Relaxed structures from a DFT study of these cases:
- an O vacancy with added 2 F near the interface of amorphous HfO2 on amorphous Al2O3
- an O vacancy near the interface of amorphous HfO2 on amorphous Al2O3

They can include metastable forms and reference structures, such as a clean host or a free molecule. Learned potentials proposed many of the starting structures, and made any amorphous part.

A periodic cell (Al52F2Hf40O157), relaxed in r2SCAN:
251
Lattice="11 0 0 0 11 0 0 0 23.3476" pbc="T T T"
Al 7.781 5.742 -0.002
Al 3.304 7.179 0.03
O 0.749 4.523 0.156
Hf 0.043 6.554 0.3
Hf 1.198 9.505 0.294
Hf 4.696 2.287 0.427
O 2.437 0.166 0.536
O 9.656 3.095 0.514
O 3.762 5.465 0.523
O 7.054 7.234 0.664
Hf 8.165 1.838 0.784
Hf 4.471 10.01 1.018
Hf 8.001 8.945 1.054
O 1.758 7.637 1.177
O 9.96 8.183 1.155
O 4.398 7.856 1.348
O 8.588 10.971 1.447
O 7.477 4.957 1.588
O 0.968 1.919 1.661
Hf 5.365 5.815 1.82
O 6.283 9.849 1.798
O 5.065 3.737 1.929
O 4.394 1.121 2.008
O 10.163 5.583 2.011
Hf 0.042 3.732 2.137
O 0.816 9.945 2.272
O 7.037 1.754 2.554
Hf 2.329 0.73 2.753
O 3.402 9.909 2.772
O 1.666 4.383 2.946
Hf 2.841 7.967 3.112
Hf 10.574 8.517 3.113
O 8.386 9.055 3.148
Hf 8.443 5.247 3.327
O 3.861 6.261 3.282
Hf 7.364 10.911 3.369
O 9.54 3.455 3.54
O 6.563 6.415 3.491
Hf 5.304 2.572 3.62
O 1.054 7.332 3.614
O 3.465 1.846 4.12
O 9.388 6.992 4.104
O 7.087 3.936 4.343
O 8.977 0.558 4.438
O 1.259 0.857 4.429
O 4.553 4.177 4.532
Hf 2.659 4.993 4.513
Hf 7.429 7.909 4.691
O 6.294 9.706 4.657
O 10.695 9.22 4.968
O 6.485 1.475 5.077
Hf 8.393 2.489 5.057
O 3.132 8.271 5.183
Hf 10.765 0.149 5.482
O 1.853 3.465 5.549
Hf 5.762 5.483 5.58
O 7.796 6.02 5.693
O 1.299 6.039 5.784
O 5.747 7.531 5.836
O 4.181 0.226 6.018
Hf 10.45 7.177 5.989
Hf 4.684 9.285 5.985
Hf 2.665 1.635 6.115
O 10.08 5.06 6.111
O 10.252 2.069 6.175
O 8.544 8.593 6.178
O 3.829 5.741 6.329
O 1.43 0.032 6.82
O 4.385 2.787 6.94
O 8.093 3.157 6.915
Hf 0.688 4.195 7.028
Hf 2.584 7.1 7.071
Hf 5.632 1.239 7.199
O 0.835 8.23 7.177
O 9.896 10.623 7.388
O 7.721 0.803 7.515
O 6.303 5.014 7.477
Hf 8.442 5.093 7.466
Hf 7.941 9.816 7.566
O 5.893 10.017 7.609
O 1.588 2.449 7.815
O 9.583 6.911 7.799
O 3.674 8.672 7.816
Hf 9.429 1.791 8.087
O 1.624 5.593 8.247
Hf 0.636 9.931 8.32
O 10.114 3.812 8.398
O 3.897 0.74 8.582
Hf 5.005 4.116 8.759
O 6.027 2.336 8.913
O 8.428 9.182 9.338
O 10.966 0.79 9.357
Hf 4.323 9.881 9.394
O 3.249 3.483 9.51
O 8.398 5.46 9.507
O 4.235 5.924 9.499
Hf 2.271 1.654 9.564
O 2.117 10.351 9.676
Hf 9.485 7.3 9.815
O 0.111 8.601 9.862
O 8.871 2.199 10
Hf 2.294 5.245 10.12
O 5.746 8.395 10.174
O 5.964 10.909 10.271
O 0.88 3.825 10.485
Hf 9.607 4.067 10.52
O 2.308 7.187 10.699
O 5.728 3.897 10.783
Hf 5.726 1.816 10.867
O 10.516 6.013 10.992
Hf 7.288 9.537 11.037
O 3.808 1.511 11.178
Hf 4.441 7.209 11.225
O 3.651 9.194 11.207
Hf 10.211 0.893 11.302
Hf 1.564 9.011 11.339
O 8.431 7.791 11.436
O 1.364 1.477 11.515
O 8.27 0.259 11.762
F 3.453 5.238 11.865
O 10.271 2.759 12.102
O 8.27 4.385 12.057
Al 6.523 4.664 12.122
O 6.183 6.393 12.089
O 10.99 10.164 12.083
Al 0.976 3.248 12.174
Al 2.801 1.238 12.666
O 6.511 2.007 12.739
Al 10.722 6.263 12.735
Al 7.556 7.239 12.927
O 0.881 7.617 12.938
O 6.969 9.005 12.945
O 0.767 4.857 13.066
O 2.148 10.482 13.217
O 3.849 7.536 13.262
Al 8.138 1.239 13.372
O 2.264 2.889 13.37
O 4.263 0.651 13.596
O 9.087 6.27 13.56
O 9.88 0.743 13.667
O 6.623 4.428 13.908
Al 2.265 7.171 13.92
Al 0.346 10.656 13.892
Al 8.407 4.467 13.994
Al 5.66 1.451 14.215
O 8.668 2.738 14.318
Al 3.561 10.098 14.337
O 7.011 0.327 14.536
Al 1.629 4.183 14.633
Al 6.775 9.532 14.611
O 4.376 5.502 14.675
O 6.784 7.204 14.686
Al 4.898 7.196 14.792
O 0.914 1.163 14.942
Al 10.286 2.106 14.919
F 2.428 8.659 14.918
O 5.046 9.227 14.897
O 1.897 5.968 15.135
Al 5.469 4.374 15.23
O 10.765 9.629 15.226
O 10.899 3.826 15.292
O 5.309 2.583 15.542
O 8.169 9.108 15.643
O 3.306 0.029 15.837
O 8.46 5.143 15.807
Al 8.217 7.232 15.859
Al 2.241 1.454 16.049
O 2.446 3.277 16.003
O 9.997 7.046 16.206
O 9.69 1.184 16.324
Al 9.28 10.375 16.348
Al 10.312 5.171 16.427
O 4.232 7.231 16.543
Al 0.049 8.44 16.527
Al 2.395 6.308 16.859
O 5.89 4.76 16.966
Al 4.224 10.437 17.227
Al 5.589 2.355 17.335
O 1.575 7.899 17.269
Al 7.68 4.673 17.372
O 0.797 5.473 17.361
O 7.323 7.085 17.426
O 7.328 2.828 17.471
Al 8.607 1.642 17.596
O 10.321 9.672 17.649
O 8.008 10.996 17.596
O 5.386 0.677 17.73
Al 5.556 7.563 17.671
O 2.513 1.593 17.779
Al 2.545 3.446 17.806
O 5.454 9.29 17.812
O 9.629 4.404 17.962
O 3.22 5.191 18.006
O 2.82 10.112 18.254
O 4.411 3.148 18.494
Al 4.938 4.965 18.511
Al 6.705 10.363 18.582
Al 2.035 8.665 18.765
O 1.178 3.547 18.973
Al 0.188 5.041 19.019
O 7.64 5.143 19.11
O 5.342 6.614 19.131
O 9.219 2.041 19.178
Al 7.928 7.027 19.241
Al 10.648 10.381 19.239
Al 2.61 0.556 19.317
O 7.474 8.914 19.396
O 9.641 7.021 19.534
O 0.792 0.669 19.556
Al 8.831 3.845 19.604
O 0.642 9.033 19.77
O 1.059 6.29 19.99
O 3.046 7.928 19.958
O 6.697 0.43 20.125
Al 0.928 2.335 20.225
O 5.331 4.477 20.306
O 2.688 2.006 20.369
Al 3.936 3.221 20.415
O 9.4 10.738 20.396
Al 8.26 1.267 20.527
Al 10.937 7.585 20.504
O 3.768 10.662 20.527
O 10.278 4.24 20.561
O 7.808 3.032 20.827
Al 2.654 6.322 20.79
Al 5.726 6.141 20.991
O 7.239 7.059 20.994
O 2.95 4.551 21.136
Al 7.221 8.808 21.129
Al 3.974 8.899 21.151
Al 5.272 0.321 21.267
O 5.046 2.265 21.434
O 5.637 9.406 21.55
Al 6.376 3.516 21.633
O 4.314 6.988 21.723
O 0.453 2.432 21.94
Al 9.537 10.623 22.142
O 0.064 8.113 22.221
O 8.499 1.03 22.3
Al 10.376 3.898 22.367
O 6.416 5.126 22.403
O 1.929 6.37 22.448
O 8.348 9.322 22.419
O 9.445 5.57 22.729
O 3.112 8.987 22.777
O 0.095 10.969 22.849
Al 2.498 4.58 22.915
O 5.156 0.392 23.048
O 2.824 2.813 23.246
Al 1.352 1.556 23.274
O 6.623 2.736 23.276

A periodic cell (Al52F2Hf40O157, charge +2), relaxed in r2SCAN:
251
Lattice="11 0 0 0 11 0 0 0 23.3476" pbc="T T T"
Al 3.348 7.122 0.075
O 0.794 4.461 0.152
Hf 0.111 6.497 0.245
Hf 1.226 9.434 0.339
Hf 4.723 2.213 0.436
O 9.7 3.063 0.518
O 2.463 0.096 0.584
O 3.799 5.41 0.574
O 7.143 7.227 0.618
Hf 8.203 1.813 0.815
Hf 4.528 9.958 1.05
Hf 8.127 8.9 1.099
O 1.793 7.572 1.242
O 10.107 8.171 1.154
O 4.45 7.766 1.41
O 8.612 10.938 1.451
O 7.559 4.945 1.562
O 0.972 1.858 1.658
Hf 5.483 5.743 1.759
O 6.346 9.757 1.802
O 5.118 3.685 1.941
O 4.448 1.051 2.024
O 10.278 5.617 2.044
Hf 0.09 3.687 2.119
O 0.909 9.819 2.355
O 7.086 1.721 2.605
Hf 2.277 0.603 2.748
O 3.492 9.84 2.825
O 1.737 4.293 2.93
Hf 10.809 8.174 3.11
Hf 3.048 7.881 3.166
O 8.497 8.998 3.161
Hf 8.506 5.237 3.331
Hf 7.388 10.842 3.335
O 6.69 6.458 3.416
O 9.563 3.435 3.524
O 4.114 6.194 3.453
Hf 5.255 2.494 3.613
O 1.348 7.005 3.678
O 3.398 1.728 4.083
O 9.519 6.927 4.171
O 7.057 3.939 4.271
O 8.953 0.509 4.43
O 1.141 0.82 4.397
O 4.444 4.072 4.541
Hf 2.538 5.056 4.518
Hf 7.548 7.933 4.713
O 6.382 9.707 4.715
O 10.869 9.044 4.926
Hf 8.385 2.448 4.999
O 6.433 1.489 5.093
Hf 5.76 5.538 5.267
O 3.194 8.156 5.265
Hf 10.675 0.001 5.466
O 1.75 3.496 5.554
O 7.829 5.97 5.58
O 5.796 7.514 5.76
Hf 2.499 1.563 5.979
O 1.319 6.045 5.993
Hf 4.711 9.236 6.045
O 4.069 0.142 6.055
Hf 10.517 7.186 6.118
O 10.178 1.963 6.192
O 10.099 5.063 6.173
O 8.647 8.522 6.246
O 3.875 5.603 6.402
O 4.212 2.662 6.625
O 1.34 0.016 6.78
O 8.116 3.188 6.84
Hf 5.627 1.141 7.095
Hf 0.696 4.189 7.149
O 6.281 5.027 7.23
Hf 2.646 7.088 7.261
O 0.919 8.212 7.344
Hf 8.386 5.11 7.379
O 9.865 10.506 7.367
O 7.674 0.713 7.458
O 5.883 10.037 7.623
Hf 7.917 9.685 7.699
O 1.681 2.461 7.854
Hf 4.607 4.194 7.894
O 9.711 6.809 7.939
O 3.731 8.696 7.875
Hf 9.289 1.791 8.082
O 1.951 5.351 8.318
F 7.258 7.652 8.444
Hf 0.623 9.999 8.364
O 5.929 2.643 8.458
O 10.094 3.815 8.505
O 4.109 0.896 8.727
O 4.442 5.987 9.199
O 10.744 0.822 9.356
O 8.043 5.537 9.479
Hf 4.282 9.932 9.526
O 2.144 10.6 9.545
O 3.735 3.43 9.561
O 8.545 9.596 9.576
Hf 2.296 1.819 9.693
O 8.276 2.412 9.757
Hf 9.487 7.426 9.841
O 0.048 8.721 9.963
Hf 6.242 6.493 10.105
Hf 2.716 5.361 10.209
O 5.696 8.529 10.248
O 2.181 7.254 10.297
O 5.881 0.141 10.396
Hf 5.424 2.245 10.433
Hf 9.178 4.018 10.486
O 1.518 3.742 10.563
O 5.897 4.287 10.64
O 10.323 6.002 10.98
Hf 7.189 9.775 11.097
O 8.042 7.718 11.225
Hf 10.276 0.665 11.316
O 3.689 1.616 11.256
O 3.446 9.448 11.297
Hf 1.561 8.803 11.487
O 1.272 1.347 11.577
O 10.239 2.721 11.645
O 8.268 0.461 11.806
Al 0.909 3.201 12.117
O 6.216 6.278 12.116
O 8.216 4.374 12.188
O 10.952 9.998 12.23
Al 6.437 4.409 12.314
F 3.114 5.606 12.282
O 6.095 2.53 12.518
Al 2.746 1.175 12.714
Al 10.727 6.188 12.722
O 1.149 7.327 12.899
Al 7.466 7.287 12.964
O 7.045 9.114 13.02
O 0.512 4.662 13.126
Al 8.276 1.393 13.342
O 2.143 2.817 13.402
O 2.088 10.501 13.354
O 9.069 6.388 13.533
O 4.255 0.64 13.609
O 9.996 0.871 13.618
Al 2.751 6.614 13.746
Al 5.56 1.707 14.016
O 3.531 8.214 14.015
Al 0.372 10.687 13.978
O 6.629 4.583 14.082
Al 8.406 4.607 14.058
O 6.983 0.621 14.329
O 8.745 2.859 14.254
Al 3.61 10.048 14.281
O 4.366 5.886 14.509
Al 6.863 9.834 14.627
Al 1.504 4.037 14.695
O 6.768 7.289 14.743
Al 10.284 2.143 15.006
Al 4.941 7.569 15.013
O 0.854 1.168 15.095
O 1.933 5.788 15.115
Al 5.341 4.626 15.228
O 5.229 9.526 15.251
O 10.783 9.644 15.263
O 5.17 2.799 15.406
O 10.864 3.806 15.461
O 8.189 9.243 15.638
O 8.484 5.209 15.838
O 3.148 10.827 15.819
Al 8.207 7.353 15.893
O 2.437 3.199 16.022
Al 2.264 1.345 16.1
O 9.984 7.105 16.228
O 9.544 1.191 16.288
Al 9.322 10.394 16.421
Al 10.266 5.217 16.49
Al 0.077 8.455 16.541
O 4.348 7.369 16.681
Al 2.278 6.246 16.845
O 5.857 4.913 16.935
Al 4.395 10.299 17.036
Al 5.509 2.38 17.162
O 1.658 7.926 17.166
Al 7.642 4.667 17.338
O 5.356 0.71 17.41
O 7.248 2.858 17.354
O 0.731 5.54 17.421
O 7.396 7.159 17.502
Al 8.479 1.637 17.588
O 10.365 9.68 17.679
O 8.035 10.951 17.677
O 2.564 1.554 17.802
Al 2.575 3.395 17.813
Al 5.649 7.601 17.827
O 3.219 5.186 17.929
O 9.611 4.386 17.986
O 5.562 9.317 18.048
O 3.006 10.06 18.233
O 4.438 3.169 18.448
Al 4.926 4.976 18.502
Al 2.166 8.643 18.712
Al 6.89 10.226 18.749
O 1.202 3.539 18.973
O 9.134 2.044 19.142
Al 0.179 5.042 19.083
O 7.65 5.117 19.089
O 5.367 6.578 19.214
Al 2.732 0.49 19.29
Al 8.049 6.968 19.292
Al 10.734 10.363 19.267
O 9.77 6.859 19.543
O 7.684 8.828 19.544
O 0.896 0.624 19.555
Al 8.845 3.82 19.611
O 0.727 8.975 19.702
O 1.151 6.228 20.03
O 3.098 7.89 19.977
O 6.739 0.408 20.137
Al 1.036 2.289 20.212
O 2.785 1.971 20.333
O 5.407 4.42 20.31
Al 4.02 3.183 20.413
O 9.49 10.774 20.415
Al 0.051 7.548 20.484
Al 8.299 1.265 20.554
O 10.297 4.201 20.566
O 3.805 10.614 20.585
Al 2.73 6.286 20.824
O 7.876 3.038 20.903
Al 5.759 6.079 21.024
O 7.325 6.934 21.056
O 3.036 4.508 21.158
Al 4.021 8.855 21.18
Al 5.322 0.265 21.286
Al 7.297 8.683 21.253
O 5.101 2.213 21.456
O 5.708 9.338 21.549
Al 6.413 3.471 21.681
O 4.361 6.943 21.765
O 0.507 2.376 21.918
O 0.154 8.072 22.199
Al 9.588 10.618 22.159
O 8.522 0.998 22.328
Al 10.417 3.831 22.353
O 6.393 5.079 22.482
O 1.991 6.314 22.482
O 8.458 9.275 22.453
O 9.505 5.526 22.726
O 3.171 8.925 22.836
Al 2.555 4.515 22.933
O 0.143 10.927 22.892
O 5.194 0.325 23.065
Al 1.373 1.486 23.275
O 2.856 2.743 23.256
O 6.649 2.685 23.319
Al 7.837 5.729 23.298

A periodic cell (Al52F2Hf40O157), relaxed in r2SCAN:
251
Lattice="11 0 0 0 11 0 0 0 23.3476" pbc="T T T"
Al 3.337 7.142 0.049
O 0.783 4.496 0.153
Hf 0.085 6.531 0.244
Hf 1.206 9.473 0.338
Hf 4.72 2.275 0.45
O 2.438 0.141 0.528
O 9.692 3.088 0.525
O 3.779 5.435 0.556
O 7.134 7.256 0.628
Hf 8.19 1.842 0.827
Hf 4.531 9.981 0.989
Hf 8.106 8.936 1.115
O 1.742 7.587 1.236
O 10.074 8.193 1.156
O 4.45 7.786 1.358
O 8.596 10.966 1.446
O 0.984 1.911 1.648
O 7.537 4.973 1.584
Hf 5.443 5.784 1.797
O 6.321 9.791 1.82
O 5.098 3.729 1.947
O 4.418 1.102 2.002
O 10.272 5.654 2.044
Hf 0.104 3.738 2.144
O 0.88 9.845 2.341
O 7.051 1.743 2.594
Hf 2.286 0.644 2.724
O 3.445 9.88 2.674
O 1.71 4.35 3.008
Hf 3.019 7.925 3.116
Hf 10.802 8.183 3.113
O 8.468 9.029 3.174
Hf 8.483 5.255 3.355
O 4.075 6.237 3.422
O 6.67 6.49 3.435
Hf 7.343 10.873 3.371
O 9.553 3.454 3.512
Hf 5.24 2.553 3.643
O 1.325 7.03 3.75
O 3.412 1.727 4.083
O 9.507 6.943 4.17
O 7.054 3.949 4.275
O 8.946 0.54 4.413
O 1.138 0.838 4.363
O 4.447 4.133 4.571
Hf 2.557 5.12 4.607
Hf 7.555 7.955 4.74
O 6.408 9.731 4.784
O 10.838 9.059 4.919
Hf 8.381 2.466 5.001
O 3.248 8.405 5.018
O 6.427 1.496 5.078
Hf 5.744 5.576 5.306
Hf 10.677 0.018 5.436
O 1.789 3.486 5.558
O 7.828 5.971 5.573
O 5.818 7.537 5.803
Hf 2.511 1.526 5.975
O 4.063 0.121 6.103
O 10.099 5.013 6.118
Hf 10.563 7.141 6.102
Hf 4.666 9.197 6.096
O 10.211 1.989 6.193
O 1.341 6.027 6.156
O 8.664 8.496 6.282
O 3.86 5.706 6.446
O 4.168 2.604 6.649
O 1.33 10.959 6.726
O 8.12 3.171 6.839
Hf 5.59 1.137 7.141
Hf 0.673 4.076 7.122
O 6.265 4.996 7.213
O 9.833 10.554 7.337
O 7.652 0.714 7.441
Hf 8.376 5.087 7.356
O 0.914 8.212 7.354
Hf 2.532 6.991 7.686
Hf 7.894 9.692 7.685
O 5.873 10.031 7.7
O 1.644 2.336 7.864
Hf 4.56 4.151 7.853
O 9.754 6.712 7.913
O 3.732 8.627 7.899
Hf 9.273 1.759 8.082
O 2.078 5.027 8.311
Hf 0.588 10.019 8.333
O 5.938 2.654 8.452
O 10.088 3.777 8.508
F 7.349 7.582 8.461
O 4.135 0.855 8.843
O 4.482 5.911 9.227
O 10.711 0.782 9.371
O 3.73 3.377 9.541
O 8.016 5.465 9.478
O 8.538 9.56 9.546
O 2.087 10.534 9.549
Hf 4.301 9.865 9.567
Hf 2.322 1.739 9.701
O 8.289 2.367 9.775
O 2.136 7.102 9.844
Hf 9.443 7.385 9.784
O 10.996 8.673 9.885
Hf 6.244 6.456 10.121
Hf 2.761 5.19 10.229
O 5.75 8.46 10.23
Hf 5.442 2.162 10.368
O 5.874 0.056 10.49
Hf 9.198 3.971 10.469
O 1.507 3.676 10.583
O 5.835 4.161 10.756
O 10.318 5.979 10.935
Hf 7.221 9.721 11.105
O 8.079 7.681 11.243
O 3.407 9.247 11.244
Hf 10.302 0.624 11.341
O 3.717 1.653 11.305
Hf 1.542 8.722 11.299
O 1.294 1.325 11.604
O 10.24 2.684 11.658
O 8.306 0.378 11.797
Al 0.91 3.146 12.136
O 6.26 6.22 12.123
O 8.272 4.374 12.197
F 3.181 5.695 12.22
O 0.056 9.956 12.203
Al 6.508 4.334 12.341
O 6.401 2.374 12.606
Al 2.784 1.182 12.744
Al 10.735 6.157 12.664
O 1.197 7.273 12.748
Al 7.491 7.249 12.966
O 7.062 9.067 13.034
O 0.53 4.649 13.101
Al 8.192 1.453 13.258
O 2.167 2.827 13.419
O 2.135 10.568 13.424
O 9.105 6.374 13.538
O 4.329 0.622 13.601
O 9.999 0.858 13.594
Al 2.766 6.633 13.718
Al 0.409 10.693 13.974
Al 5.64 1.644 14.063
O 6.654 4.547 14.1
Al 8.445 4.595 14.073
O 3.533 8.215 14.052
O 8.761 2.849 14.258
Al 3.637 10.059 14.297
O 7.052 0.568 14.392
O 4.378 5.863 14.498
Al 6.892 9.796 14.636
Al 1.505 4.051 14.684
O 6.779 7.26 14.754
Al 10.282 2.125 14.983
Al 4.946 7.552 15.016
O 0.85 1.176 15.116
O 1.933 5.818 15.086
Al 5.352 4.604 15.231
O 10.794 9.64 15.249
O 5.252 9.505 15.264
O 5.204 2.759 15.434
O 10.866 3.812 15.446
O 8.207 9.215 15.664
O 8.492 5.214 15.85
O 3.216 10.894 15.828
Al 8.215 7.34 15.906
O 2.452 3.231 16.018
Al 2.266 1.377 16.094
O 9.991 7.103 16.244
O 9.562 1.2 16.296
Al 9.325 10.407 16.412
Al 10.286 5.214 16.491
Al 0.075 8.463 16.535
O 4.324 7.336 16.677
Al 2.316 6.269 16.826
O 5.862 4.91 16.936
Al 4.389 10.33 17.065
Al 5.533 2.369 17.199
O 1.657 7.941 17.16
O 7.267 2.871 17.378
Al 7.65 4.692 17.357
O 0.766 5.541 17.4
O 5.413 0.693 17.516
O 7.377 7.162 17.501
Al 8.509 1.654 17.594
O 10.373 9.697 17.672
O 8.046 10.971 17.679
O 2.576 1.579 17.797
Al 2.581 3.416 17.807
Al 5.628 7.601 17.819
O 3.23 5.193 17.935
O 9.638 4.413 17.997
O 5.524 9.308 18.042
O 2.978 10.087 18.227
O 4.45 3.174 18.455
Al 4.938 4.981 18.51
Al 2.145 8.667 18.705
Al 6.827 10.295 18.709
O 1.211 3.55 18.971
Al 0.194 5.041 19.058
O 7.638 5.142 19.099
O 9.154 2.068 19.152
O 5.35 6.593 19.21
Al 2.717 0.517 19.285
Al 8.015 7.005 19.295
Al 10.718 10.384 19.266
O 0.881 0.649 19.55
O 9.73 6.94 19.548
O 7.618 8.881 19.524
Al 8.846 3.86 19.611
O 0.72 9.005 19.708
O 1.128 6.261 20.005
O 3.086 7.916 19.962
O 6.728 0.438 20.143
Al 1.022 2.31 20.213
O 2.771 1.989 20.341
O 5.38 4.447 20.316
Al 4 3.209 20.419
O 9.477 10.79 20.419
Al 0.027 7.578 20.481
Al 8.293 1.291 20.553
O 10.301 4.234 20.569
O 3.805 10.641 20.569
Al 2.71 6.312 20.804
O 7.866 3.064 20.887
Al 5.751 6.106 21.018
O 7.295 6.989 21.044
O 3.003 4.535 21.142
Al 7.268 8.735 21.238
Al 4.004 8.884 21.169
Al 5.31 0.311 21.287
O 5.094 2.247 21.447
O 5.679 9.371 21.587
Al 6.41 3.5 21.674
O 4.343 6.966 21.746
O 0.493 2.405 21.917
O 0.123 8.101 22.195
Al 9.558 10.641 22.168
O 8.509 1.034 22.325
Al 10.4 3.86 22.364
O 6.4 5.11 22.462
O 1.97 6.348 22.461
O 8.421 9.309 22.455
O 9.478 5.544 22.73
O 3.137 8.943 22.813
Al 2.535 4.549 22.92
O 0.11 10.952 22.894
O 5.207 0.387 23.059
O 2.85 2.785 23.239
Al 1.368 1.53 23.268
O 6.649 2.727 23.311
Al 7.817 5.749 23.329
